{"compound": "triclinic YSO", "space_group": "P1", "method": "r2SCAN meta-GGA", "hole mass (harmonic mean over directions) [m_e]": 1.654}
{"compound": "orthorhombic PdCoNiSi6", "space_group": "Imm2", "method": "MACE-MPA-0 (machine-learned potential)", "bulk modulus [GPa]": 156}